| Compound | measured | Theory | Remark | Result |
|---|---|---|---|---|
| Zn<sub>x</sub>Cd<sub>1−x</sub>Se (x = 0.25)/ZnTe interface, pseudomorphic on Zn<sub>0.25</sub>Cd<sub>0.75</sub>Se(001) | - | HSE06 + SOC | - | band offset CBM(ZnTe) − CBM(Zn<sub>0.25</sub>Cd<sub>0.75</sub>Se) 1.35 eV; band offset VBM(Zn<sub>0.25</sub>Cd<sub>0.75</sub>Se) − VBM(ZnTe) -0.876 eV; calculated energy gap of Zn<sub>0.25</sub>Cd<sub>0.75</sub>Se 1.54 eV; calculated energy gap of ZnTe 2.01 eV |
| CdSe<sub>1−x</sub>Te<sub>x</sub> (x = 0.875)/Cd<sub>x</sub>Mg<sub>1−x</sub>Te (x = 0.0625) interface, pseudomorphic on MgTe(110) | - | HSE06 + SOC | - | band offset CBM(Cd<sub>0.0625</sub>Mg<sub>0.9375</sub>Te) − CBM(CdSe<sub>0.125</sub>Te<sub>0.875</sub>) 1.04 eV; band offset VBM(CdSe<sub>0.125</sub>Te<sub>0.875</sub>) − VBM(Cd<sub>0.0625</sub>Mg<sub>0.9375</sub>Te) 0.628 eV; calculated energy gap of CdSe<sub>0.125</sub>Te<sub>0.875</sub> 1.17 eV; calculated energy gap of Cd<sub>0.0625</sub>Mg<sub>0.9375</sub>Te 2.84 eV |
| In<sub>x</sub>Ga<sub>1−x</sub>As (x = 0.125)/Al<sub>x</sub>Ga<sub>1−x</sub>As (x = 0.5625) interface, pseudomorphic on GaAs(001) | - | HSE06 + SOC | - | band offset CBM(Al<sub>0.5625</sub>Ga<sub>0.4375</sub>As) − CBM(In<sub>0.125</sub>Ga<sub>0.875</sub>As) 0.484 eV; band offset VBM(In<sub>0.125</sub>Ga<sub>0.875</sub>As) − VBM(Al<sub>0.5625</sub>Ga<sub>0.4375</sub>As) 0.383 eV; calculated energy gap of In<sub>0.125</sub>Ga<sub>0.875</sub>As 1.09 eV; calculated energy gap of Al<sub>0.5625</sub>Ga<sub>0.4375</sub>As 1.96 eV |
| InAs/In0.75Al0.25As0.25P0.75 on InP(001) | - | HSE06 + SOC | - | band offset CBM(In<sub>0.75</sub>Al<sub>0.25</sub>As<sub>0.25</sub>P<sub>0.75</sub>) − CBM(InAs) 0.682 eV; band offset VBM(InAs) − VBM(In<sub>0.75</sub>Al<sub>0.25</sub>As<sub>0.25</sub>P<sub>0.75</sub>) 0.552 eV; calculated energy gap of InAs 0.319 eV; calculated energy gap of In<sub>0.75</sub>Al<sub>0.25</sub>As<sub>0.25</sub>P<sub>0.75</sub> 1.55 eV |
| In<sub>x</sub>Ga<sub>1−x</sub>N (x = 0.3125)/Al<sub>x</sub>Ga<sub>1−x</sub>N (x = 0.75) interface, pseudomorphic on In<sub>0.0625</sub>Ga<sub>0.9375</sub>N(0001) | - | HSE06 + SOC | - | band offset CBM(Al<sub>0.75</sub>Ga<sub>0.25</sub>N) − CBM(In<sub>0.3125</sub>Ga<sub>0.6875</sub>N) 1.72 eV; calculated energy gap of In<sub>0.3125</sub>Ga<sub>0.6875</sub>N 1.96 eV; calculated energy gap of Al<sub>0.75</sub>Ga<sub>0.25</sub>N 4.41 eV |
| β-(In<sub>x</sub>Ga<sub>1−x</sub>)<sub>2</sub>O<sub>3</sub> (x = 0.125)/β-Al<sub>1.25</sub>In<sub>0.25</sub>Ga<sub>0.5</sub>O<sub>3</sub> interface, pseudomorphic on β-Al<sub>0.5</sub>Ga<sub>1.5</sub>O<sub>3</sub>(010) | - | a dielectric-dependent hybrid + SOC | - | band offset CBM(β-Al<sub>1.25</sub>In<sub>0.25</sub>Ga<sub>0.5</sub>O<sub>3</sub>) − CBM(β-In<sub>0.25</sub>Ga<sub>1.75</sub>O<sub>3</sub>) 1.01 eV; calculated energy gap of β-In<sub>0.25</sub>Ga<sub>1.75</sub>O<sub>3</sub> 4.89 eV; calculated energy gap of β-Al<sub>1.25</sub>In<sub>0.25</sub>Ga<sub>0.5</sub>O<sub>3</sub> 6.02 eV |
| In0.125Ga0.875As0.25Sb0.75/In0.25Al0.75Sb on InAs(001) | - | HSE06 + SOC | - | band offset CBM(In<sub>0.25</sub>Al<sub>0.75</sub>Sb) − CBM(In<sub>0.125</sub>Ga<sub>0.875</sub>As<sub>0.25</sub>Sb<sub>0.75</sub>) 0.740 eV; band offset VBM(In<sub>0.125</sub>Ga<sub>0.875</sub>As<sub>0.25</sub>Sb<sub>0.75</sub>) − VBM(In<sub>0.25</sub>Al<sub>0.75</sub>Sb) 0.142 eV; calculated energy gap of In<sub>0.125</sub>Ga<sub>0.875</sub>As<sub>0.25</sub>Sb<sub>0.75</sub> 0.344 eV; calculated energy gap of In<sub>0.25</sub>Al<sub>0.75</sub>Sb 1.23 eV |
| In<sub>0.3125</sub>Ga<sub>0.6875</sub>As<sub>0.125</sub>Sb<sub>0.875</sub>/In<sub>0.125</sub>Al<sub>0.875</sub>As<sub>0.5</sub>Sb<sub>0.5</sub> interface, pseudomorphic on GaSb(001) | - | HSE06 + SOC | - | band offset CBM(In<sub>0.125</sub>Al<sub>0.875</sub>As<sub>0.5</sub>Sb<sub>0.5</sub>) − CBM(In<sub>0.3125</sub>Ga<sub>0.6875</sub>As<sub>0.125</sub>Sb<sub>0.875</sub>) 0.485 eV; band offset VBM(In<sub>0.3125</sub>Ga<sub>0.6875</sub>As<sub>0.125</sub>Sb<sub>0.875</sub>) − VBM(In<sub>0.125</sub>Al<sub>0.875</sub>As<sub>0.5</sub>Sb<sub>0.5</sub>) 0.575 eV; calculated energy gap of In<sub>0.3125</sub>Ga<sub>0.6875</sub>As<sub>0.125</sub>Sb<sub>0.875</sub> 0.333 eV; calculated energy gap of In<sub>0.125</sub>Al<sub>0.875</sub>As<sub>0.5</sub>Sb<sub>0.5</sub> 1.39 eV |
| Zn0.4375Cd0.5625Se/Zn0.125Cd0.25Mg0.625Se on InP(001) | - | HSE06 + SOC | - | band offset CBM(Zn<sub>0.125</sub>Cd<sub>0.25</sub>Mg<sub>0.625</sub>Se) − CBM(Zn<sub>0.4375</sub>Cd<sub>0.5625</sub>Se) 0.535 eV; band offset VBM(Zn<sub>0.4375</sub>Cd<sub>0.5625</sub>Se) − VBM(Zn<sub>0.125</sub>Cd<sub>0.25</sub>Mg<sub>0.625</sub>Se) 0.465 eV; calculated energy gap of Zn<sub>0.4375</sub>Cd<sub>0.5625</sub>Se 1.68 eV; calculated energy gap of Zn<sub>0.125</sub>Cd<sub>0.25</sub>Mg<sub>0.625</sub>Se 2.68 eV |
| CdSe/MgSe0.25Te0.75 on ZnTe(001) | - | HSE06 + SOC | - | band offset CBM(MgSe<sub>0.25</sub>Te<sub>0.75</sub>) − CBM(CdSe) 1.57 eV; band offset VBM(CdSe) − VBM(MgSe<sub>0.25</sub>Te<sub>0.75</sub>) -0.216 eV; calculated energy gap of CdSe 1.38 eV; calculated energy gap of MgSe<sub>0.25</sub>Te<sub>0.75</sub> 2.73 eV |
| Ge<sub>1−x</sub>Sn<sub>x</sub> (x = 0.0625)/Si<sub>1−x</sub>Ge<sub>x</sub> (x = 0.53125) interface, pseudomorphic on Si<sub>0.25</sub>Ge<sub>0.75</sub>(001) | - | HSE06 + SOC | - | band offset CBM(Si<sub>0.46875</sub>Ge<sub>0.53125</sub>) − CBM(Ge<sub>0.9375</sub>Sn<sub>0.0625</sub>) -0.208 eV; band offset VBM(Ge<sub>0.9375</sub>Sn<sub>0.0625</sub>) − VBM(Si<sub>0.46875</sub>Ge<sub>0.53125</sub>) 0.523 eV; calculated energy gap of Ge<sub>0.9375</sub>Sn<sub>0.0625</sub> 0.521 eV; calculated energy gap of Si<sub>0.46875</sub>Ge<sub>0.53125</sub> 0.836 eV |
| In<sub>0.5</sub>Ga<sub>0.5</sub>As<sub>0.9375</sub>Sb<sub>0.0625</sub>/Al<sub>0.625</sub>Ga<sub>0.375</sub>As<sub>0.375</sub>Sb<sub>0.625</sub> interface, pseudomorphic on InP(001) | - | HSE06 + SOC | - | band offset CBM(Al<sub>0.625</sub>Ga<sub>0.375</sub>As<sub>0.375</sub>Sb<sub>0.625</sub>) − CBM(In<sub>0.5</sub>Ga<sub>0.5</sub>As<sub>0.9375</sub>Sb<sub>0.0625</sub>) 0.988 eV; band offset VBM(In<sub>0.5</sub>Ga<sub>0.5</sub>As<sub>0.9375</sub>Sb<sub>0.0625</sub>) − VBM(Al<sub>0.625</sub>Ga<sub>0.375</sub>As<sub>0.375</sub>Sb<sub>0.625</sub>) -0.166 eV; calculated energy gap of In<sub>0.5</sub>Ga<sub>0.5</sub>As<sub>0.9375</sub>Sb<sub>0.0625</sub> 0.562 eV; calculated energy gap of Al<sub>0.625</sub>Ga<sub>0.375</sub>As<sub>0.375</sub>Sb<sub>0.625</sub> 1.38 eV |
| Al<sub>0.0625</sub>Ga<sub>0.9375</sub>As<sub>0.5625</sub>Sb<sub>0.4375</sub>/In<sub>0.4375</sub>Ga<sub>0.5625</sub>As<sub>0.75</sub>Sb<sub>0.25</sub> interface, pseudomorphic on InP(001) | - | HSE06 + SOC | - | band offset CBM(In<sub>0.4375</sub>Ga<sub>0.5625</sub>As<sub>0.75</sub>Sb<sub>0.25</sub>) − CBM(Al<sub>0.0625</sub>Ga<sub>0.9375</sub>As<sub>0.5625</sub>Sb<sub>0.4375</sub>) -0.347 eV; band offset VBM(Al<sub>0.0625</sub>Ga<sub>0.9375</sub>As<sub>0.5625</sub>Sb<sub>0.4375</sub>) − VBM(In<sub>0.4375</sub>Ga<sub>0.5625</sub>As<sub>0.75</sub>Sb<sub>0.25</sub>) 0.0196 eV; calculated energy gap of Al<sub>0.0625</sub>Ga<sub>0.9375</sub>As<sub>0.5625</sub>Sb<sub>0.4375</sub> 0.764 eV; calculated energy gap of In<sub>0.4375</sub>Ga<sub>0.5625</sub>As<sub>0.75</sub>Sb<sub>0.25</sub> 0.437 eV |
| CaSnO3/PbZr0.25Sn0.75O3 on NdScO3(001) | - | a dielectric-dependent hybrid + SOC | this method failed a lab check: barrier for electrons | band offset CBM(PbZr<sub>0.25</sub>Sn<sub>0.75</sub>O<sub>3</sub>) − CBM(CaSnO<sub>3</sub>) -0.105 eV |
| PbTiO3/CaSnO3 on GdScO3(001) | - | a dielectric-dependent hybrid + SOC | this method failed a lab check: barrier for electrons | band offset CBM(CaSnO<sub>3</sub>) − CBM(PbTiO<sub>3</sub>) 0.643 eV |
| GaAs<sub>1−x</sub>Sb<sub>x</sub> (x = 0.5)/In<sub>x</sub>Al<sub>1−x</sub>As (x = 0.125) interface, pseudomorphic on In<sub>0.15</sub>Ga<sub>0.85</sub>As(001) | - | HSE06 + SOC | - | band offset CBM(In<sub>0.125</sub>Al<sub>0.875</sub>As) − CBM(GaAs<sub>0.5</sub>Sb<sub>0.5</sub>) 0.0377 eV; band offset VBM(GaAs<sub>0.5</sub>Sb<sub>0.5</sub>) − VBM(In<sub>0.125</sub>Al<sub>0.875</sub>As) 1.06 eV; calculated energy gap of GaAs<sub>0.5</sub>Sb<sub>0.5</sub> 0.844 eV; calculated energy gap of In<sub>0.125</sub>Al<sub>0.875</sub>As 1.95 eV |
| In<sub>x</sub>Ga<sub>1−x</sub>As (x = 0.25)/In<sub>0.6875</sub>Al<sub>0.25</sub>Ga<sub>0.0625</sub>As interface, pseudomorphic on In<sub>0.25</sub>Ga<sub>0.75</sub>As(001) | - | HSE06 + SOC | - | band offset CBM(In<sub>0.6875</sub>Al<sub>0.25</sub>Ga<sub>0.0625</sub>As) − CBM(In<sub>0.25</sub>Ga<sub>0.75</sub>As) 0.0453 eV; band offset VBM(In<sub>0.25</sub>Ga<sub>0.75</sub>As) − VBM(In<sub>0.6875</sub>Al<sub>0.25</sub>Ga<sub>0.0625</sub>As) 0.0107 eV; calculated energy gap of In<sub>0.25</sub>Ga<sub>0.75</sub>As 0.883 eV; calculated energy gap of In<sub>0.6875</sub>Al<sub>0.25</sub>Ga<sub>0.0625</sub>As 0.939 eV |
| GaAs/ZnS<sub>1−x</sub>Te<sub>x</sub> (x = 0.75) interface, pseudomorphic on GaAs<sub>0.75</sub>Sb<sub>0.25</sub>(110) | - | HSE06 + SOC | this method failed a lab check: barrier for electrons | band offset CBM(ZnS<sub>0.25</sub>Te<sub>0.75</sub>) − CBM(GaAs) 0.771 eV |
| GaSb/In<sub>0.1875</sub>Al<sub>0.8125</sub>As<sub>0.4375</sub>Sb<sub>0.5625</sub> interface, pseudomorphic on GaSb(001) | - | HSE06 + SOC | - | band offset CBM(In<sub>0.1875</sub>Al<sub>0.8125</sub>As<sub>0.4375</sub>Sb<sub>0.5625</sub>) − CBM(GaSb) 0.277 eV; band offset VBM(GaSb) − VBM(In<sub>0.1875</sub>Al<sub>0.8125</sub>As<sub>0.4375</sub>Sb<sub>0.5625</sub>) 0.534 eV; calculated energy gap of GaSb 0.589 eV; calculated energy gap of In<sub>0.1875</sub>Al<sub>0.8125</sub>As<sub>0.4375</sub>Sb<sub>0.5625</sub> 1.40 eV |
| Ge<sub>1−x</sub>Sn<sub>x</sub> (x = 0.125)/Si<sub>1−x</sub>Sn<sub>x</sub> (x = 0.125) interface, pseudomorphic on Si<sub>0.03</sub>Ge<sub>0.97</sub>(001) | - | HSE06 + SOC | - | band offset CBM(Si<sub>0.875</sub>Sn<sub>0.125</sub>) − CBM(Ge<sub>0.875</sub>Sn<sub>0.125</sub>) -0.398 eV; band offset VBM(Ge<sub>0.875</sub>Sn<sub>0.125</sub>) − VBM(Si<sub>0.875</sub>Sn<sub>0.125</sub>) 0.667 eV; calculated energy gap of Si<sub>0.875</sub>Sn<sub>0.125</sub> 0.649 eV |
| ZnO/Cd<sub>x</sub>Zn<sub>1−x</sub>O (x = 0.1875) interface, pseudomorphic on ZnO(0001) | - | HSE06 + SOC | - | band offset CBM(Cd<sub>0.1875</sub>Zn<sub>0.8125</sub>O) − CBM(ZnO) -0.462 eV; calculated energy gap of ZnO 2.47 eV; calculated energy gap of Cd<sub>0.1875</sub>Zn<sub>0.8125</sub>O 1.91 eV |
| Si<sub>1−x</sub>Ge<sub>x</sub> (x = 0.40625)/Si interface, pseudomorphic on Si(001) | - | HSE06 + SOC | - | band offset CBM(Si) − CBM(Si<sub>0.59375</sub>Ge<sub>0.40625</sub>) -0.137 eV; band offset VBM(Si<sub>0.59375</sub>Ge<sub>0.40625</sub>) − VBM(Si) 0.429 eV; calculated energy gap of Si<sub>0.59375</sub>Ge<sub>0.40625</sub> 0.831 eV; calculated energy gap of Si 1.12 eV |
| Si/Si<sub>1−x</sub>Ge<sub>x</sub> (x = 0.90625) interface, pseudomorphic on Si<sub>0.25</sub>Ge<sub>0.75</sub>(110) | - | HSE06 + SOC | - | band offset CBM(Si<sub>0.09375</sub>Ge<sub>0.90625</sub>) − CBM(Si) 0.460 eV; band offset VBM(Si) − VBM(Si<sub>0.09375</sub>Ge<sub>0.90625</sub>) -0.598 eV; calculated energy gap of Si 0.909 eV; calculated energy gap of Si<sub>0.09375</sub>Ge<sub>0.90625</sub> 0.771 eV |
| KTaO3/NaSbO3 on SrTiO3(001) | - | a dielectric-dependent hybrid + SOC | this method failed a lab check: barrier for electrons | band offset CBM(NaSbO<sub>3</sub>) − CBM(KTaO<sub>3</sub>) -1.05 eV |
| In<sub>0.25</sub>Ga<sub>0.75</sub>As<sub>0.0625</sub>Sb<sub>0.9375</sub>/AlAs<sub>1−x</sub>Sb<sub>x</sub> (x = 0.75) interface, pseudomorphic on GaSb(001) | - | HSE06 + SOC | - | band offset CBM(AlAs<sub>0.25</sub>Sb<sub>0.75</sub>) − CBM(In<sub>0.25</sub>Ga<sub>0.75</sub>As<sub>0.0625</sub>Sb<sub>0.9375</sub>) 0.442 eV; band offset VBM(In<sub>0.25</sub>Ga<sub>0.75</sub>As<sub>0.0625</sub>Sb<sub>0.9375</sub>) − VBM(AlAs<sub>0.25</sub>Sb<sub>0.75</sub>) 0.593 eV; calculated energy gap of In<sub>0.25</sub>Ga<sub>0.75</sub>As<sub>0.0625</sub>Sb<sub>0.9375</sub> 0.345 eV; calculated energy gap of AlAs<sub>0.25</sub>Sb<sub>0.75</sub> 1.38 eV |
| InAs/InP interface, pseudomorphic on InP(001) | the interface of InP with InAs: conduction band offset 0.5 eV (InP's edge is the higher) | HSE06 + SOC | - | band offset CBM(InP) − CBM(InAs) 0.485 eV; band offset VBM(InAs) − VBM(InP) 0.581 eV; calculated energy gap of InAs 0.319 eV; calculated energy gap of InP 1.38 eV |
| InAs/In0.25Al0.75As0.625Sb0.375 on AlSb(001) | - | HSE06 + SOC | - | band offset CBM(In<sub>0.25</sub>Al<sub>0.75</sub>As<sub>0.625</sub>Sb<sub>0.375</sub>) − CBM(InAs) 1.03 eV; band offset VBM(InAs) − VBM(In<sub>0.25</sub>Al<sub>0.75</sub>As<sub>0.625</sub>Sb<sub>0.375</sub>) -0.0822 eV; calculated energy gap of InAs 0.175 eV; calculated energy gap of In<sub>0.25</sub>Al<sub>0.75</sub>As<sub>0.625</sub>Sb<sub>0.375</sub> 1.12 eV |
| NaSbO3/BiGaO3 on CaTiO3(001) | - | a dielectric-dependent hybrid + SOC | this method failed a lab check: barrier for electrons | band offset CBM(BiGaO<sub>3</sub>) − CBM(NaSbO<sub>3</sub>) 1.47 eV |
| KNbO<sub>3</sub>/Ba<sub>x</sub>Pb<sub>1−x</sub>ZrO<sub>3</sub> (x = 0.5) interface, pseudomorphic on Sr<sub>0.5</sub>Pb<sub>0.5</sub>Hf<sub>0.5</sub>Sn<sub>0.5</sub>O<sub>3</sub>(001) | - | a dielectric-dependent hybrid + SOC | this method failed a lab check: barrier for electrons | band offset CBM(Ba<sub>0.5</sub>Pb<sub>0.5</sub>ZrO<sub>3</sub>) − CBM(KNbO<sub>3</sub>) 1.81 eV |
| In<sub>x</sub>Ga<sub>1−x</sub>As (x = 0.75)/In<sub>0.1875</sub>Al<sub>0.8125</sub>As<sub>0.75</sub>Sb<sub>0.25</sub> interface, pseudomorphic on AlAs<sub>0.25</sub>Sb<sub>0.75</sub>(001) | - | HSE06 + SOC | - | band offset CBM(In<sub>0.1875</sub>Al<sub>0.8125</sub>As<sub>0.75</sub>Sb<sub>0.25</sub>) − CBM(In<sub>0.75</sub>Ga<sub>0.25</sub>As) 1.04 eV; band offset VBM(In<sub>0.75</sub>Ga<sub>0.25</sub>As) − VBM(In<sub>0.1875</sub>Al<sub>0.8125</sub>As<sub>0.75</sub>Sb<sub>0.25</sub>) 0.0517 eV; calculated energy gap of In<sub>0.75</sub>Ga<sub>0.25</sub>As 0.319 eV; calculated energy gap of In<sub>0.1875</sub>Al<sub>0.8125</sub>As<sub>0.75</sub>Sb<sub>0.25</sub> 1.41 eV |
| In<sub>0.5625</sub>Al<sub>0.0625</sub>Ga<sub>0.375</sub>As/In<sub>0.1875</sub>Al<sub>0.8125</sub>As<sub>0.75</sub>Sb<sub>0.25</sub> interface, pseudomorphic on InP(001) | - | HSE06 + SOC | - | band offset CBM(In<sub>0.1875</sub>Al<sub>0.8125</sub>As<sub>0.75</sub>Sb<sub>0.25</sub>) − CBM(In<sub>0.5625</sub>Al<sub>0.0625</sub>Ga<sub>0.375</sub>As) 0.870 eV; band offset VBM(In<sub>0.5625</sub>Al<sub>0.0625</sub>Ga<sub>0.375</sub>As) − VBM(In<sub>0.1875</sub>Al<sub>0.8125</sub>As<sub>0.75</sub>Sb<sub>0.25</sub>) 0.0698 eV; calculated energy gap of In<sub>0.5625</sub>Al<sub>0.0625</sub>Ga<sub>0.375</sub>As 0.691 eV; calculated energy gap of In<sub>0.1875</sub>Al<sub>0.8125</sub>As<sub>0.75</sub>Sb<sub>0.25</sub> 1.63 eV |
| CdSe/In<sub>x</sub>Al<sub>1−x</sub>P (x = 0.875) interface, pseudomorphic on CdS<sub>0.5625</sub>Se<sub>0.4375</sub>(110) | - | HSE06 + SOC | this method failed a lab check: barrier for electrons | band offset CBM(In<sub>0.875</sub>Al<sub>0.125</sub>P) − CBM(CdSe) 0.266 eV |